r2SCAN predicts that Ca3Zn2Al9 (Immm, #71) has a real part of the dielectric constant at a wavelength of 633 nm of -3.0 and an imaginary relative permittivity (2nk) at 633 nm of 32.